Mg at the Rh Σ11 (113) symmetric tilt GB with [1-10] tilt axis (fcc), Rh-site substitution at the loosest site, GB area per solute 0.84 nm²
functional: r2SCAN
remark: this method missed its lab check
segregation energy from a substitutional site in bulk Rh (negative if bound): -0.20 eV